Calculated properties

Formula & System & Method & Result \\
\hline
gaseous SF & - & PBE0-D3(BJ) & interatomic distance between the central sulfur atom and the fluorine atom of the ligand 1.596 angstrom; intrinsic atomic orbital (IAO) charge of the central S atom 0.40 e; Q$_{Bader}$ of the central S 0.64 e \\
gaseous SFCl⁺ & doublet, cation of: chlorofluorosulfur & ωB97X-D3(BJ) & d(S–F) 1.533 angstrom; d(S–Cl) 1.895 angstrom; Cl-S-F bond angle 104 deg \\
gaseous SF6 & - & PBE0-D3(BJ) & interatomic distance between the central sulfur atom and the fluorine atom of the ligand 1.566 angstrom; intrinsic atomic orbital (IAO) charge of the central S atom 2.75 e; Q$_{Bader}$ of the central S 4.13 e \\
gaseous SF2Br⁺ & singlet, cation of: bromodifluorosulfur & ωB97X-D3(BJ) & distance from central S to ligand F 1.530 angstrom; d(S–Br) 2.088 angstrom; Br-S-F bond angle 102 deg; θ(F–S–F) 99 deg \\
gaseous SF3⁺ & singlet, cation of: sulfur trifluoride & ωB97X-D3(BJ) & distance from central S to ligand F 1.506 angstrom; θ(F–S–F) 100 deg \\
gaseous SF2⁻ & doublet, anion of: sulfur difluoride & ωB97X-D3(BJ) & distance from central S to ligand F 1.828 angstrom; θ(F–S–F) 178 deg \\
gaseous SF4⁻ & doublet, anion of: sulfur tetrafluoride & ωB97X-D3(BJ) & distance from central S to ligand F 1.754 angstrom; min ∠F-S-F 89 deg; maximum F–S–F valence angle 163 deg \\
gaseous SFBr⁻ & doublet, anion of: bromofluorosulfur & ωB97X-D3(BJ) & d(S–F) 1.731 angstrom; d(S–Br) 2.569 angstrom; Br-S-F bond angle 154 deg \\